HSE06 predicts that MgSn5Se6 in C2/m (+3.6% shear strain between [100] and [010]) has a calculated minimum direct band gap of 0.645 eV, an E(ε) − E(0) of 2.241 meV atom⁻¹ and a σ_shear of 0.797 GPa.

r²SCAN gives LiIn3Sb2Te2 in P-4m2 a calculated minimum direct band gap of 0.575 eV.

PBE0 gives C16H4Cl4N4 in P-1 a calculated minimum direct band gap of 3.012 eV.

r2SCAN+D3(BJ) gives C14H16N2O6 in P-1 (at 4 GPa) a calculated minimum direct band gap of 1.895 eV.

HSE06 predicts that Mg2AgAlTe4 in I-42m (-0.5% biaxial strain in the (100) plane) has a calculated minimum direct band gap of 2.638 eV, a hole eff. mass (directional harmonic avg.) of 0.477 m_0, an E(ε) − E(0) of -0.089 meV atom⁻¹ and a ⟨σ∥⟩ (tension positive) of -0.232 GPa.

HSE06 predicts that Ca2Al3GaSe8 in Pm has a calculated minimum direct band gap of 3.717 eV.

DD-RSH-CAM predicts that MgAsP in Pna21 has a calculated minimum direct band gap of 2.395 eV.

PBEsol predicts that AlB4N5 in I-4 (-1.5% uniaxial strain along [001]) has a calculated minimum direct band gap of 4.686 eV.